Crystal, Symmetry, Method, Remark, Total magnetic moment per atom [Bohr magnetons per atom]
La₂Ni₄Sn₃Ge, P4̄m2, r²SCAN, -, 0.00
Sr2Si3, Cmcm, r²SCAN, -, 0.00
PrIrCl, R3̄m, r²SCAN+D4, 4f moments left out, 0.00
Yb₂Ti₂O₇, Fd3̄m, r²SCAN, the magnetic order is undecided, 0.18
YNi₂In, Pmma, r²SCAN, -, 0.00
Ag16In15RuTe24Se8, P1, r²SCAN+rVV10, the magnetic order is undecided, 0.02
Zr₃TlS, Cmcm, r²SCAN+rVV10, -, 0.00
Cr₈Hf₇MoF₄₈, I4/mmm, PBE0, the magnetic order is undecided, 0.22